Calculated properties

At the BEEF-vdW level, orthorhombic C3GeSi3Sn (space group Amm2, orthorhombic) shows an electronic density of states near the Fermi level (within about 0.2 eV) of 0.103 states/eV per atom.
According to MGGAC, cubic CuIrSc2 (space group Fm-3m, cubic) (under biaxial strain of +2.4% in the (110) plane, other dimensions fixed) has an electronic density of states near the Fermi level (within about 0.2 eV) of 0.561 states/eV per atom and a Fermi velocity averaged over the Fermi surface of 4.845 10⁵ m/s.
According to rev-vdW-DF2, tetragonal MoSnW (space group I4/mmm, tetragonal) ((001) plane strained biaxially by +1%) has an electronic density of states near the Fermi level (within about 0.2 eV) of 0.361 states/eV per atom.
According to DFT (PBEsol), rhombohedral CN3Zr4 (space group R-3m, rhombohedral) (sheared by +1.5% between the [0001] and [1-100] axes) has an electronic density of states near the Fermi level (within about 0.2 eV) of 0.298 states/eV per atom, a strain energy E_s of 1.601 meV/atom and a shear stress τ of 2.848 GPa.